Simulation summary

CoSi [P63/mmc] | r2SCAN | heat of formation -0.2 eV per atom [lab value: CoSi (P213): formation enthalpy = -0.5203 eV/atom (298 K)]
tetragonal AgBa2O6Sb [I4/m] | r2SCAN | heat of formation -1.9 eV per atom